Simulation summary

r2SCAN+rVV10 predicts that SiH2Cl2 adsorbed on silicon (100)-(2×1) with one NH2 and one H on every dimer, the NH2 groups lined up on the same side of the row (associative (non-dissociative) adsorption at 0.85 nm⁻²) (remark: at best metastable, as a reacted form is lower in r2SCAN+rVV10) has a shortest Si(adsorbate)-N(surface) bond length of 2.11 angstrom, a largest adsorption-induced change in Si-Cl bond length of 0.135 angstrom and a largest adsorption-induced change in Si-H bond length of 0.008 angstrom.